DFT results

| Compound | Symmetry | System | Method | Remark | Mean electron effective mass [electron masses] |
|---|---|---|---|---|---|
| ordered Mg₀.₅Cd₀.₅S₀.₅Te₀.₅ | R3m | - | MS1 | - | 0.19 |
| PbCd₂SSe₂ | Imm2 | - | GGA-PBEsol | - | 0.27 |
| C₃H₅NS₂ | P-1 | at 4.5 GPa | rVV10 | - | 2.17 |
| paraelectric BaAl₂O₄ | - | -1.2% biaxial strain in the (0001) plane | optPBE-vdW | - | 0.45 |
| PbSi₄O₉ | C2 | - | SG4 | doubtful | 1.43 |
| C8H12 | C2/c | at 6 GPa | DFT-LDA | - | 1.00 |
| ZnN6 | C2 | at 2 GPa | vdW-DF2 | doubtful | 1.25 |
| Ba3SrNb2O9 | P-3m1 | +1.2% uniaxial strain along [11-20] | GGA-PBEsol | doubtful: the result may have an error that comes from the set-up or the analysis | 0.91 |